Simulation summary

- RhCl(PF3)2* → RhCl(PF3)* + PF3* on Rh(211) precovered with 5.6 Al atoms/nm², in-plane cell area 1.78 nm²: RPBE//rev-vdW-DF2 apparent activation energy relative to the gas-phase reactant -1.66 eV